Relaxed structures from a DFT study of B on Si's site next to Y on Hf's site in HfSiO4 (I41/amd)

They can include metastable forms, forms that only their symmetry keeps from distorting, and reference structures, such as a clean host or a free molecule. Many lattices were held, and may come from another functional. Learned potentials proposed many of the starting structures, and made any amorphous part.

A supercell with the defect (1 B, 15 Hf, 64 O, 15 Si and 1 Y atoms), relaxed in r2SCAN:
96
Lattice="-6.5812 -6.5812 -5.9708 -6.5812 6.5812 5.9708 -6.5812 6.5812 -5.9708" pbc="T T T"
O -13.237 0.451 -10.817
Si -13.195 1.645 -9.705
O -11.948 1.645 -8.667
O -14.381 1.645 -8.612
Hf -9.878 1.645 -8.199
O -9.878 -2.876 -7.821
O -9.876 -0.445 -7.789
O -16.451 3.729 -7.784
O -9.877 3.734 -7.789
O -13.158 3.667 -7.141
Si -9.875 -1.674 -6.723
Hf -13.161 1.644 -6.706
Si -16.45 4.951 -6.72
Si -9.875 4.963 -6.723
O -11.087 1.644 -6.31
O -8.66 1.645 -6.298
O -11.079 -1.667 -5.632
O -8.661 -1.679 -5.644
O -15.241 4.948 -5.634
O -17.669 4.959 -5.644
O -11.078 4.957 -5.632
O -8.661 4.969 -5.645
Hf -6.587 -1.641 -5.229
Si -9.877 1.645 -5.224
Hf -13.158 4.939 -5.224
Hf -6.587 4.931 -5.229
O -6.655 -3.743 -4.847
O -13.178 0.43 -4.781
O -6.561 0.425 -4.821
O -13.177 2.859 -4.781
O -6.561 2.864 -4.821
O -13.109 6.978 -4.72
O -9.886 0.419 -4.161
O -9.886 2.871 -4.161
O -16.457 7.014 -4.139
O -9.885 7.078 -4.096
Hf -9.875 -1.674 -3.739
Si -13.162 1.645 -3.708
Si -6.565 1.645 -3.747
Hf -16.451 4.95 -3.736
Hf -9.875 4.964 -3.739
Si -13.148 8.226 -3.694
O -7.795 -1.671 -3.324
O -5.371 -1.686 -3.334
O -14.383 4.926 -3.309
O -11.941 4.913 -3.303
O -7.795 4.959 -3.324
O -5.371 4.975 -3.334
O -7.818 1.645 -2.74
O -5.313 1.645 -2.709
O -14.36 1.645 -2.581
O -11.937 1.645 -2.639
O -14.388 8.226 -2.64
O -11.959 8.226 -2.591
Hf -3.285 1.645 -2.358
Hf -9.835 1.645 -2.265
Si -6.579 -1.697 -2.242
Si -13.164 4.929 -2.24
Si -6.579 4.986 -2.242
Hf -9.878 8.226 -2.212
O -3.297 -0.416 -1.851
O -9.87 -0.426 -1.835
O -9.871 3.716 -1.835
O -9.87 6.142 -1.814
O -13.175 3.708 -1.162
O -13.17 6.138 -1.156
O -6.577 6.203 -1.17
O -13.169 10.314 -1.156
O -6.556 -0.523 -1.146
O -6.557 3.812 -1.145
Hf -13.069 1.645 -0.739
Y -6.586 1.645 -0.725
Si -9.869 4.92 -0.749
Hf -13.168 8.226 -0.744
O -8.733 1.646 -0.358
O -11.116 1.645 -0.311
O -11.089 8.226 -0.317
O -8.649 8.226 -0.339
O -4.016 1.645 -0.24
O -2.485 1.645 -0.187
O -11.088 4.913 0.326
O -8.66 4.924 0.337
Hf -6.577 4.932 0.747
Si -9.86 8.226 0.722
Si -9.885 1.645 0.757
B -3.274 1.645 1.114
O -6.528 2.892 1.251
O -9.876 2.857 1.832
O -9.838 7.011 1.799
O -9.837 9.441 1.799
O -3.303 2.793 1.875
Hf -9.87 4.921 2.235
O -7.802 4.944 2.661
O -5.359 4.958 2.668
Si -6.583 4.942 3.731
O -6.594 6.163 4.809

A supercell with the defect (1 B, 15 Hf, 64 O, 15 Si and 1 Y atoms), relaxed in HSE06:
96
Lattice="-6.5812 -6.5812 -5.9708 -6.5812 6.5812 5.9708 -6.5812 6.5812 -5.9708" pbc="T T T"
O -13.226 0.454 -10.819
Si -13.19 1.645 -9.705
O -11.948 1.645 -8.662
O -14.376 1.645 -8.612
Hf -9.877 1.645 -8.196
O -9.879 -2.875 -7.823
O -9.877 -0.448 -7.79
O -16.451 3.732 -7.786
O -9.877 3.738 -7.791
O -13.158 3.67 -7.139
Si -9.875 -1.675 -6.723
Hf -13.161 1.645 -6.707
Si -16.45 4.95 -6.719
Si -9.875 4.964 -6.723
O -11.084 1.645 -6.311
O -8.663 1.645 -6.3
O -11.076 -1.67 -5.63
O -8.663 -1.681 -5.643
O -15.244 4.946 -5.631
O -17.666 4.957 -5.641
O -11.076 4.959 -5.63
O -8.663 4.97 -5.643
Hf -6.587 -1.642 -5.228
Si -9.876 1.645 -5.223
Hf -13.159 4.941 -5.224
Hf -6.587 4.932 -5.229
O -6.644 -3.745 -4.848
O -13.177 0.432 -4.783
O -6.562 0.428 -4.824
O -13.177 2.856 -4.783
O -6.562 2.862 -4.823
O -13.117 6.981 -4.724
O -9.884 0.422 -4.158
O -9.884 2.868 -4.158
O -16.457 7.016 -4.136
O -9.885 7.081 -4.09
Hf -9.875 -1.675 -3.738
Si -13.164 1.644 -3.708
Si -6.566 1.645 -3.748
Hf -16.451 4.952 -3.736
Hf -9.875 4.964 -3.738
Si -13.15 8.226 -3.695
O -7.792 -1.671 -3.326
O -5.374 -1.683 -3.335
O -14.381 4.925 -3.31
O -11.944 4.916 -3.306
O -7.792 4.962 -3.327
O -5.373 4.974 -3.336
O -7.817 1.644 -2.74
O -5.317 1.645 -2.705
O -14.36 1.644 -2.58
O -11.94 1.644 -2.638
O -14.386 8.226 -2.637
O -11.963 8.226 -2.59
Hf -3.288 1.645 -2.366
Hf -9.833 1.644 -2.267
Si -6.579 -1.697 -2.242
Si -13.164 4.929 -2.24
Si -6.579 4.987 -2.242
Hf -9.877 8.226 -2.215
O -3.298 -0.416 -1.853
O -9.87 -0.429 -1.836
O -9.87 3.717 -1.836
O -9.869 6.138 -1.815
O -13.171 3.71 -1.161
O -13.17 6.134 -1.154
O -6.576 6.201 -1.168
O -13.171 10.319 -1.154
O -6.56 -0.525 -1.143
O -6.559 3.814 -1.144
Hf -13.055 1.645 -0.741
Y -6.6 1.645 -0.727
Si -9.868 4.919 -0.749
Hf -13.168 8.226 -0.746
O -8.737 1.644 -0.359
O -11.112 1.645 -0.312
O -11.087 8.227 -0.322
O -8.652 8.226 -0.341
O -3.999 1.645 -0.236
O -2.504 1.645 -0.181
O -11.084 4.913 0.33
O -8.662 4.922 0.339
Hf -6.577 4.93 0.746
Si -9.861 8.226 0.72
Si -9.885 1.645 0.759
B -3.276 1.644 1.114
O -6.536 2.889 1.247
O -9.875 2.854 1.834
O -9.841 7.015 1.8
O -9.841 9.437 1.8
O -3.305 2.789 1.881
Hf -9.87 4.919 2.235
O -7.8 4.947 2.661
O -5.363 4.955 2.664
Si -6.583 4.943 3.731
O -6.59 6.162 4.81

A supercell with the defect (1 B, 15 Hf, 64 O, 15 Si and 1 Y atoms), relaxed in PBEsol:
96
Lattice="-6.5812 -6.5812 -5.9708 -6.5812 6.5812 5.9708 -6.5812 6.5812 -5.9708" pbc="T T T"
O -13.232 0.449 -10.825
Si -13.192 1.645 -9.702
O -11.945 1.645 -8.653
O -14.383 1.645 -8.602
Hf -9.877 1.645 -8.198
O -9.879 -2.877 -7.831
O -9.878 -0.44 -7.799
O -16.451 3.726 -7.795
O -9.877 3.731 -7.799
O -13.159 3.669 -7.129
Si -9.876 -1.672 -6.723
Hf -13.161 1.645 -6.704
Si -16.45 4.95 -6.721
Si -9.876 4.962 -6.724
O -11.089 1.645 -6.317
O -8.658 1.645 -6.307
O -11.082 -1.666 -5.624
O -8.658 -1.678 -5.636
O -15.239 4.946 -5.625
O -17.672 4.958 -5.635
O -11.082 4.956 -5.624
O -8.658 4.968 -5.636
Hf -6.587 -1.641 -5.228
Si -9.876 1.645 -5.222
Hf -13.159 4.939 -5.224
Hf -6.587 4.93 -5.228
O -6.651 -3.741 -4.854
O -13.18 0.428 -4.791
O -6.561 0.424 -4.828
O -13.18 2.861 -4.79
O -6.561 2.866 -4.828
O -13.112 6.976 -4.732
O -9.885 0.416 -4.15
O -9.884 2.874 -4.15
O -16.458 7.012 -4.131
O -9.883 7.075 -4.094
Hf -9.875 -1.676 -3.74
Si -13.164 1.644 -3.707
Si -6.565 1.645 -3.744
Hf -16.452 4.95 -3.737
Hf -9.875 4.966 -3.74
Si -13.149 8.226 -3.696
O -7.797 -1.671 -3.334
O -5.369 -1.684 -3.343
O -14.386 4.927 -3.318
O -11.939 4.914 -3.314
O -7.797 4.961 -3.334
O -5.369 4.974 -3.343
O -7.82 1.644 -2.727
O -5.312 1.645 -2.693
O -14.362 1.644 -2.57
O -11.936 1.644 -2.631
O -14.391 8.226 -2.632
O -11.956 8.226 -2.585
Hf -3.286 1.645 -2.355
Hf -9.837 1.645 -2.265
Si -6.58 -1.694 -2.241
Si -13.164 4.93 -2.24
Si -6.579 4.983 -2.242
Hf -9.878 8.226 -2.215
O -3.298 -0.414 -1.86
O -9.871 -0.425 -1.845
O -9.87 3.714 -1.846
O -9.87 6.145 -1.824
O -13.176 3.706 -1.152
O -6.577 6.201 -1.158
O -6.558 -0.515 -1.137
O -6.556 3.804 -1.138
O -13.17 6.141 -1.147
O -13.17 10.311 -1.147
Si -9.869 4.92 -0.75
Hf -13.071 1.645 -0.736
Y -6.589 1.645 -0.724
Hf -13.169 8.226 -0.744
O -8.726 1.645 -0.367
O -11.113 1.645 -0.327
O -11.093 8.227 -0.327
O -8.648 8.226 -0.347
O -4.013 1.645 -0.244
O -2.485 1.646 -0.193
O -11.09 4.913 0.335
O -8.658 4.923 0.345
Hf -6.578 4.931 0.746
Si -9.862 8.226 0.722
Si -9.883 1.645 0.756
B -3.274 1.645 1.109
O -6.53 2.894 1.238
O -9.877 2.859 1.84
O -9.84 7.009 1.808
O -9.84 9.443 1.808
O -3.303 2.796 1.877
Hf -9.871 4.922 2.234
O -7.805 4.945 2.652
O -5.358 4.957 2.657
Si -6.583 4.941 3.731
O -6.595 6.165 4.819

A supercell with the defect (1 B, 15 Hf, 64 O, 15 Si and 1 Y atoms), relaxed in RPBE:
96
Lattice="-6.5812 -6.5812 -5.9708 -6.5812 6.5812 5.9708 -6.5812 6.5812 -5.9708" pbc="T T T"
O -13.242 0.446 -10.816
Si -13.194 1.645 -9.703
O -11.941 1.645 -8.667
O -14.386 1.645 -8.61
Hf -9.877 1.645 -8.2
O -9.88 -2.881 -7.823
O -9.879 -0.437 -7.788
O -16.451 3.722 -7.783
O -9.878 3.727 -7.788
O -13.159 3.669 -7.138
Si -9.876 -1.673 -6.724
Hf -13.16 1.645 -6.705
Si -16.451 4.952 -6.72
Si -9.876 4.962 -6.724
O -11.093 1.645 -6.308
O -8.654 1.645 -6.297
O -11.085 -1.669 -5.633
O -8.656 -1.68 -5.645
O -15.235 4.949 -5.636
O -17.676 4.959 -5.646
O -11.085 4.958 -5.634
O -8.656 4.969 -5.646
Hf -6.588 -1.64 -5.228
Si -9.876 1.645 -5.222
Hf -13.159 4.94 -5.226
Hf -6.588 4.93 -5.228
O -6.661 -3.738 -4.845
O -13.179 0.424 -4.781
O -6.56 0.42 -4.816
O -13.179 2.865 -4.781
O -6.56 2.87 -4.816
O -13.102 6.975 -4.727
O -9.884 0.412 -4.161
O -9.884 2.878 -4.161
O -16.456 7.009 -4.141
O -9.885 7.072 -4.101
Hf -9.876 -1.677 -3.74
Si -13.161 1.644 -3.707
Si -6.565 1.645 -3.742
Hf -16.453 4.951 -3.737
Hf -9.876 4.967 -3.74
Si -13.147 8.226 -3.697
O -7.802 -1.667 -3.322
O -5.367 -1.687 -3.334
O -14.39 4.93 -3.31
O -11.936 4.911 -3.302
O -7.802 4.957 -3.323
O -5.367 4.977 -3.335
O -7.819 1.645 -2.731
O -5.31 1.645 -2.698
O -14.365 1.644 -2.581
O -11.932 1.644 -2.639
O -14.394 8.226 -2.646
O -11.954 8.226 -2.592
Hf -3.284 1.645 -2.359
Hf -9.834 1.645 -2.263
Si -6.58 -1.691 -2.241
Si -13.165 4.929 -2.24
Si -6.579 4.98 -2.242
Hf -9.878 8.226 -2.214
O -3.299 -0.411 -1.852
O -9.871 -0.42 -1.835
O -9.871 3.709 -1.835
O -9.87 6.148 -1.813
O -13.183 3.702 -1.162
O -13.17 6.144 -1.156
O -6.577 6.202 -1.168
O -13.171 10.308 -1.156
O -6.553 -0.506 -1.149
O -6.552 3.795 -1.149
Hf -13.079 1.645 -0.737
Y -6.576 1.645 -0.722
Si -9.869 4.919 -0.75
Hf -13.169 8.226 -0.744
O -8.715 1.645 -0.355
O -11.118 1.645 -0.314
O -11.097 8.226 -0.317
O -8.644 8.226 -0.338
O -4.018 1.645 -0.237
O -2.467 1.646 -0.185
O -11.095 4.911 0.325
O -8.654 4.92 0.334
Hf -6.578 4.93 0.745
Si -9.862 8.226 0.721
Si -9.88 1.645 0.755
B -3.274 1.645 1.106
O -6.521 2.895 1.244
O -9.875 2.862 1.83
O -9.839 7.005 1.796
O -9.838 9.448 1.797
O -3.305 2.799 1.87
Hf -9.872 4.92 2.234
O -7.809 4.941 2.661
O -5.355 4.96 2.668
Si -6.585 4.941 3.731
O -6.602 6.168 4.809
